Calculated properties

formula  system  method  remark  valence band edge of the top half of the slab, referenced to the vacuum level [eV]  lowest empty level of the top half of the slab, measured from vacuum [eV]
rearranged form of bare β-Si3N4(0001), after replacing 2 N by 3 O at 5.3 places per nm²  1.50 nm² cell  HSE06//r2SCAN+rVV10  a rebuilt layer, which a real surface needn't reach; the slab may be too thin  -7.94  -2.92
amorphous HfO2 with 6.7 OH per nm², after adsorbing 5.0 HF per nm²  1.20 nm² cell  HSE06//r2SCAN+rVV10  a rebuilt layer, which a real surface needn't reach; one patch of a glass that a learned potential made  -7.69  -1.43
a rearranged form of amorphous SiO2 with F, after adsorbing 4.1 HF per nm²  1.45 nm² cell  r2SCAN+rVV10  a rebuilt layer, which a real surface needn't reach; one patch of a glass that a learned potential made  -8.84  -2.15
TiO₂(110) (rutile, initially clean) + 1.7 HCl(ads) per nm²  1.15 nm² cell  HSE06//r2SCAN+rVV10  sensitive to the slab's thickness  -8.67  -4.99
rearranged, initially bare β-Ga₂O₃(010) with 7.3 O/nm² each replaced by 2 Cl  1.37 nm² cell  r2SCAN+rVV10  a rebuilt layer, which a real surface needn't reach  -8.29  -4.54